Computed values

PBEsol predicts that IrRbTe2 (space group P63/mmc, #194) (remark: doubtful) has an average ε_∞ of 12.97 and a directionally averaged long-wavelength refractive index of 3.602. Experimentally, unstrained SnO2 (P42/mnm) has a band gap of 3.6 eV (0 K). PBEsol gives rutile SnO2 (-2% isotropic strain within the (110) plane) a calculated electronic band gap of 1.27 eV. EAM (force field) gives AgNi2Co3 (space group P4/mmm) (remark: doubtful: it relaxed to a cell whose proportions differ from the given one's by over 8%) a single-crystal elastic constant C44 of 87.60 GPa, a ν_VRH of 0.343, a polycrystalline longitudinal sound velocity of 4.947 km/s, a polycrystalline shear wave velocity of 2.417 km/s and a Debye characteristic temperature from elastic data of 351.8 K. LDA predicts that AlGeSe (space group R-3m, #166) has a formation energy from the elements of -0.47 eV atom⁻¹. PET-OMat-S (machine-learned potential) predicts that Sn4Cu2Ni (space group C2/m, #12) (uniaxially strained by -1% along [001]) has a cell volume per atom of 19.4 Å³/atom. LDA gives BiInK2Br6 (space group R3, #146) a formation energy from the elements of -1.42 eV atom⁻¹. r²SCAN predicts that IrSnTe (space group P21/c) (-3% biaxial strain in the (001) plane) (remark: doubtful: two programs disagree under PBEsol) has an E(ε) − E(0) of 36.29 meV/atom. SCAN predicts that LaCaS2 (space group R-3m, #166) has a calculated electronic band gap of 0.00 eV.